Formula  Symmetry  Theory  Electron density of states mass [m_e]  Effective density of conduction states at 300 K [per cm³]  Distance to the next conduction band of its spin [eV]  Distance to the conduction bottom of the other spin [eV]  Hole mass [m_e]  Hole density of states mass [m_e]
Fe4 Gd1 O12 Y3  Pm  r²SCAN+U  3.4  1.6e+20  0.01  0.01  2.6  2.9